Simulation summary

HSE06 hybrid DFT predicts that interstitial C near the interface between nitrided SiO$_{2}$ and the polar faces of 4H-SiC (1.2 Å into the amorphous SiO2 from interface 1, the Si face, (0001), of 4H-SiC against nitrided SiO2, bonded to 1 C + 1 H at charge +2, bonded to 1 C + 1 H + 2 Si at charge -2) (remark: one site in one model; one charge is only metastable; the defect moves or rebonds away from this site; this method missed its lab check; includes rebonding) has a fixed-geometry -1 → 0 level above the valence-band edge of 4H-SiC of 1.47 eV, an E(q = 0, geometry of q = -1) − E(q = 0, relaxed geometry) of 1.69 eV and a mass-weighted distortion ΔQ (0/-1) of 11.3 amu^½ Å. HSE06 hybrid DFT predicts that an interstitial C atom close to the interface between Al$_{2}$O$_{3}$ and 4H-SiC(0001) (1.7 Å inside the a-Al$_{2}$O$_{3}$ layer, measured from interface 2 with the C-face (000$\bar{1}$) of 4H-SiC, charge 0: bonded to 1 Al + 2 O, charge -4: bonded to 2 Al + 1 O) (remark: one site in one model; a metastable level; includes a wider rearrangement of the stack; involves a charge that breaks a bond of the interface's own; the defect moves or rebonds away from this site; not converged with the cell's size; this method missed its lab check; includes rebonding) has a fixed-geometry -3 → -4 level above the valence-band edge of 4H-SiC of 3.86 eV, an E(q = -4, geometry of q = -3) − E(q = -4, relaxed geometry) of 1.83 eV, a fixed-geometry -4 → -3 level above the valence-band edge of 4H-SiC of 0.99 eV, an E(q = -3, geometry of q = -4) − E(q = -3, relaxed geometry) of 1.04 eV and a mass-weighted distortion ΔQ (-3/-4) of 10.8 amu^½ Å.